DFT results

Calculations on Y4Ni3Sn [Pmm2] with DFT (r2SCAN) yield an elastic constant (C44) of 29.4 GPa, an elastic constant (C55) of 21.8 GPa and an elastic constant (C66) of 39.9 GPa.